Simulation summary

- amorphous-phase In2O3, In atom (bonded to 5 O; 2.73 Å from the defect) at interstitial H (charge +1; as a hydroxyl; nearest metals In at 2.5 Å, In at 2.6 Å, In at 2.7 Å, In at 2.7 Å and In at 2.7 Å): HSE06 on r2SCAN geometries (remark: such values missed their lab check, which had only other elements; a learned potential made the glass) quadrupole coupling C_Q of ¹¹⁵In 184 MHz
- short-circuited V(001)/PbTiO3(001)/V(001) capacitor with a tetragonal P4mm film, 17 cation planes thick, ending in TiO2, bcc V strained to fit the film, abrupt single-domain model: RPBE on r2SCAN+rVV10 geometries (remark: the same calculation in r2SCAN+rVV10 missed its lab check; the electrode is strained by up to 7.9%; sensitive to the k-mesh; carriers spilled into the film in r2SCAN+rVV10, so barriers and fields reflect a pinned band edge, not the interface; includes any change in the interface's bonding) change in the electron barrier on polarization switching (pointing away from the electrode minus toward it) 0.30 eV
- rhombohedral YOF (R-3m), interstitial Ta, with the pure elements as reservoirs: rev-vdW-DF2 with HSE06 band edges (remark: a lower state may be missing; not checked against measurements) formation energy with Fermi level in mid gap 4.50 eV, most stable charge with Fermi level in mid gap 2 e
- gas-phase silylation Ru(acac)2(CO)2 + Si2H6 → Ru(SiH3)(acac)(CO)2 + SiH3OC(CH3)(CHC(CH3)(O)), acac: acetylacetonate: ωB97X-D3(BJ) activation entropy at 298 K and 1 bar (from separated reactants, singlet path) -190.3 J/(mol K), zero-point contribution to the activation enthalpy (from separated reactants, singlet path) 9.0 kJ/mol
- reaction Rh(MeCp)(chd)(g) + 24 HCOOH(g) → Rh(s) + 36 CO(g) + 39/2 H2(g) + 12 H2O(g), chd: 1,3-cyclohexadiene: r2SCAN+rVV10//rev-vdW-DF2 (remark: this method missed its lab check, putting depositions too far uphill) electronic reaction energy 41.78 eV, reaction free energy with each gas at 1 bar (200 °C) 6.92 eV, reaction free energy with each gas at 1 bar (300 °C) 0.90 eV, reaction free energy with each gas at 1 bar (400 °C) -5.13 eV
- adsorbed WCl2 + adsorbed H → adsorbed WCl + adsorbed HCl on Si-terminated tetragonal WSi2(112): harmonic transition-state theory on rev-vdW-DF2 (remark: this method missed its lab check on barriers) log10 of the forward rate constant in s⁻¹ (200 °C, per site at unit coverages) -4.6, log10 of the forward rate constant in s⁻¹ (300 °C, per site at unit coverages) -1.5, log10 of the forward rate constant in s⁻¹ (400 °C, per site at unit coverages) 0.7, log10 of the backward rate constant in s⁻¹ (300 °C, per site at unit coverages) 9.7
- low-density amorphous InGaZnO4 (4.75 g/cm³), In atom (bonded to 5 O; to 6 O without the defect; 2.53 Å from the defect) at an O vacancy (charge 0; the missing O was bonded to 3 In and 1 Ga; nearest metals In at 1.6 Å, In at 2.2 Å, In at 2.5 Å, Ga at 2.6 Å and Zn at 3.4 Å): r2SCAN meta-GGA (remark: such values missed their lab check, which had only other elements; a learned potential made the glass) quadrupole coupling C_Q of ¹¹⁵In 161 MHz, field-gradient asymmetry η 0.60
- NbAs (niobium arsenide) (I41md, tetragonal), freestanding 1.77 nm thick membrane with (001) surface orientation, made, 12 atomic layers, unlike faces with the top one Nb-terminated, with 8.3 F atoms/nm² adsorbed in an ordered layer on the top face, 300 K, current along the more conductive in-plane <100> axis: r2SCAN meta-GGA (remark: not checked against measurements) ballistic conductance per width (Fermi level shifted by -0.2 eV) 10.5 G₀/nm, ballistic conductance per width (Fermi level shifted by -0.1 eV) 9.56 G₀/nm, ballistic conductance per width (Fermi level shifted by +0.1 eV) 5.90 G₀/nm, ballistic conductance per width (Fermi level shifted by +0.2 eV) 4.59 G₀/nm